Calculated properties

Compound & Case & Method & Remark & Result \\
\hline
clean TiN (100) facet & reaction [CH3O]* + Ru(EtCp)2 → EtCp* + [CH3O]Ru(EtCp) (Ru(EtCp)2 = bis(ethylcyclopentadienyl)ruthenium) at a full inhibitor layer of trimethoxy(propyl)silane (bound by Si(nPr)(OMe)3 → SiC5H13O2* + CH3O*; 1.7 per nm²), supercell area of 1.78 nm² & rev-vdW-DF2//r2SCAN+rVV10 & not checked against measurements; from a constrained structure, not a true saddle & transition-state energy referenced to the reactants at infinite separation 5.66 eV \\
amorphous HfO2 with 6.7 OH per nm² & reaction O-H* + Hf(MeCp)2Me(OMe) → O-Hf(MeCp)2Me* + MeOH (Hf(MeCp)2Me(OMe) = methoxo(methyl)bis(methylcyclopentadienyl)hafnium) at a full inhibitor layer of acetic acid (bound by AcOH + OH* → C2H3O2* + H2O; 6.7 per nm²), less one molecule per cell,, 1.19 nm² cell & r2SCAN+rVV10 & not checked against measurements; a surface atom is drawn up, over an unknown barrier; an unconfirmed saddle; one patch of a glass that a learned potential made & transition-state energy referenced to the reactants at infinite separation 0.63 eV; activation barrier from the adsorbed state 1.37 eV; ΔETS, inhibited minus uninhibited surface, each at its best site 1.34 eV \\
a-SiOCN containing 11 at.% H (Si40O40N18C10H14 cell) & reaction Si-O + H2 → Si-H + H-O of one molecule with one Si-O bond, scissile bond of 1.67 Å chosen to give a low-energy transition structure, attacked Si center bearing 3 O and 1 C, departing O 2-fold coordinated by Si with a bond angle of 158° & r2SCAN+rVV10 & barely checked against measurements; the glass is a bond-switching model; other bonds change too; probably about 0.2 eV too low, to judge by coupled cluster on molecules; the highest of 2 saddles & energy of the transition state with respect to the separated reactants (free molecule and glass) 1.81 eV; reaction barrier measured from the molecule's most stable state beside the bond 1.93 eV \\
amorphous MoO3 with 4.1 OH per nm² (a model of molybdenum's native oxide) & reaction MoCl5 → MoCl4* + Cl* at a full inhibitor layer of 3-hexyne (bound by hexyne + H* → C6H11*; 2.7 per nm²), less one molecule per cell,, 1.46 nm² cell & r2SCAN+rVV10 & not checked against measurements; one patch of a glass that a learned potential made; the top may be a constrained point on the way into the layer & transition-state energy referenced to the reactants at infinite separation -0.58 eV; activation barrier from the adsorbed state 0.32 eV; ΔETS, inhibited minus uninhibited surface, each at its best site 0.19 eV \\